bare monoclinic-phase HfO2 (001) substrate, F atom (bonded to C) of intact adsorbed CHF3, surface coverage 0.95 nm⁻²; PBEsol ΔSCF on r2SCAN+rVV10 geometries (remark: its lab check passed, but had no case like this; the surface is metastable, as it has a lower form; a bond of the surface opens); binding energy Eb of the fluorine 1s level with respect to the vacuum level of the surface without adsorbates (calibrated to one measured line): 695.09 eV
Si(100)-(2×1) with two F atoms per dimer, one at each end, surface F atom (bonded to Si, and to Zr of the adsorbate; 0.3 Å above the adsorbate-free surface's top heavy atom) beside intact adsorbed ZrCp(NMe2)3, surface coverage 0.85 nm⁻²; r2SCAN ΔSCF on r2SCAN+rVV10 geometries (remark: its lab check passed, but had no case like this; at best metastable, as a reacted form is lower); binding energy Eb of the fluorine 1s level with respect to the vacuum level of the surface without adsorbates (calibrated to one measured line): 690.86 eV
hydroxylated hexagonal La2O3(0001) with a surface OH concentration of 10.0 × 10¹⁴ cm⁻², F atom (bonded to La of the surface; accepting 2 H bonds from O) of reacted ClF3 (split into ClF2 (on La) and F (on La)), surface coverage 0.83 nm⁻²; r2SCAN ΔSCF on r2SCAN+rVV10 geometries (remark: its lab check passed, but had no case like this; one of several forms of this termination; the surface is metastable, as it has a lower form; other products may be lower; a little less sure, as it converged slowly); binding energy Eb of the fluorine 1s level with respect to the vacuum level of the surface without adsorbates (calibrated to one measured line): 687.32 eV
pristine copper (111) substrate, F atom (in F5Mo; bonded to Mo, and to Cu of the surface; F-Mo 2.04 Å, F-surface Cu 2.09 Å; one of 2 alike) of the adsorbed product of the step MoF6 → MoF5* + F*, surface coverage 1.14 nm⁻²; r2SCAN ΔSCF on r2SCAN+rVV10 geometries (remark: its lab check passed, but had no case like this; may be in another magnetic state; the product may have lower forms); F 1s binding energy (referenced to the Fermi level, calibrated to one measured line): 682.72 eV
bare monoclinic-phase ZrO2 (-111) substrate, F atom (in C2F3O2; bonded to C; one of 3 alike) of reacted CF3COOH (split into C2F3O2 (on Zr) and H (on O)), surface coverage 0.75 nm⁻²; HSE06 ΔSCF on r2SCAN+rVV10 geometries (remark: its lab check passed, but had no case like this; other products may be lower); binding energy Eb of the fluorine 1s level with respect to the vacuum level of the surface without adsorbates (calibrated to one measured line): 693.08 eV
pristine MgO (100) facet, F atom (in C4F5; bonded to C; F-C 1.31 Å; one of 2 alike) of reacted hexafluorobutadiene (split into C4F5 (on Mg and O) and F (on Mg)), surface coverage 0.71 nm⁻²; PBEsol ΔSCF on r2SCAN+rVV10 geometries (remark: its lab check passed, but had no case like this; other products may be lower); binding energy Eb of the fluorine 1s level with respect to the vacuum level of the surface without adsorbates (calibrated to one measured line): 693.12 eV
amorphous InGaZnO4 capped with amorphous Al2O3, added F atom (bonded to 1 Ga at 2.04 Å, 1 Zn at 2.19 Å and 1 In at 2.32 Å; 6.3 Å into the amorphous InGaZnO4 from the interface) at an O vacancy with added F (charge +1; 6.3 Å into the amorphous InGaZnO4 from the interface) in a stack; r2SCAN ΔSCF on HSE06 geometries (remark: atoms' shifts narrowly missed their lab check; one small model of the interface); F 1s core-electron binding energy (CEBE) relative to Ev of amorphous InGaZnO4, after one-point calibration to experiment: 683.54 eV
bare β-Si3N4(0001), F atom (bonded to Si of the surface; one of 3 alike) of reacted octafluorocyclobutane (split into C4F5 (on N and Si) and 3 × F (on Si)), coverage 0.67 per nm²; HSE06 ΔSCF on r2SCAN+rVV10 geometries (remark: its lab check passed, but had no case like this; the surface is metastable, as it has a lower form; other products may be lower); binding energy Eb of the fluorine 1s level with respect to the vacuum level of the surface without adsorbates (calibrated to one measured line): 691.58 eV
hydroxylated (001) face of anatase-phase TiO2 bearing 4.7 terminal OH groups per square nanometer, F atom (bonded to Hf) of intact adsorbed HfF4, surface coverage 0.78 nm⁻²; HSE06 ΔSCF on r2SCAN+rVV10 geometries (remark: its lab check passed, but had no case like this; the real surface's full reconstruction is left out); binding energy Eb of the fluorine 1s level with respect to the vacuum level of the surface without adsorbates (calibrated to one measured line): 689.69 eV